Simulation summary

AuGa (P6$_3$/mmc), on the lattice of AuSn by r2SCAN (remark: without LO-TO splitting) => highest Γ-point phonon frequency 135 cm^-1